Computed values

CaYAgTe₂Se [Cmcm], at 300 K; r²SCAN+rVV10; frequency below which phonons contribute 50% of κ_L in 100 nm grains: 41 cm-1; frequency below which phonons contribute 90% of κ_L in 100 nm grains: 130 cm-1
Ba₂FeAs₂O₆ [C2/m], at 300 K; r²SCAN+U; frequency below which phonons contribute 50% of κ_L in 100 nm grains: 44 cm-1; frequency below which phonons contribute 90% of κ_L in 100 nm grains: 162 cm-1
SrMn(SO₄)₂ [R3̄], at 300 K; r²SCAN+U; frequency below which phonons contribute 50% of κ_L in 100 nm grains: 70 cm-1; frequency below which phonons contribute 90% of κ_L in 100 nm grains: 185 cm-1
RhAsSe [P213], at 300 K; r2SCAN; frequency below which phonons contribute 50% of κ_L in 100 nm grains: 112 cm-1; frequency below which phonons contribute 90% of κ_L in 100 nm grains: 187 cm-1
magnesium indium oxide MgIn₂O₄ [Imma], at 300 K; r2SCAN; frequency below which phonons contribute 50% of κ_L in 100 nm grains: 87 cm-1; frequency below which phonons contribute 90% of κ_L in 100 nm grains: 221 cm-1
zinc tin oxide Zn₂Sn₃O₈ [C2/m], at 600 K; r2SCAN; frequency below which phonons contribute 50% of κ_L in 100 nm grains: 72 cm-1; frequency below which phonons contribute 90% of κ_L in 100 nm grains: 193 cm-1
palladium platinum fluoride PdPtF₆ [P2₁/c], at 300 K; r2SCAN; frequency below which phonons contribute 50% of κ_L in 100 nm grains: 56 cm-1; frequency below which phonons contribute 90% of κ_L in 100 nm grains: 113 cm-1
palladium platinum sulfide PdPt₄S₈ [R3̄m], at 300 K; r2SCAN; frequency below which phonons contribute 50% of κ_L in 100 nm grains: 56 cm-1; frequency below which phonons contribute 90% of κ_L in 100 nm grains: 206 cm-1